First-principles data

At the ωB97M-V/SMD//B3LYP-D4 level, the aqueous cleavage of the Ga-O bond of Ga(OH)2(H2O)-OIn(OH)2(H2O) (a cluster model of an oxide of In, Ga, Zn or Sn, such as IGZO or ITO) by H2O2 (keeping its O-O bond) (3 additional explicit water molecules, 1 M etchant, pathway in which the metal first binds the incoming group) (remark: this method missed its lab check; the metal has fewer neighbors than in many solids, so may react far more easily than its film; the metal may hold too few waters; ωB97M-V's barriers on metals are below measured ones; forms with a further bridge, which can be much lower, were left out) shows a Gibbs energy barrier at 25 °C (largest rise from the reactants or any minimum reached first) of 38.5 kJ/mol and a log10 of the Eyring rate per bond in s⁻¹ (25 °C, 1 mol/L of etchant) of 6.1.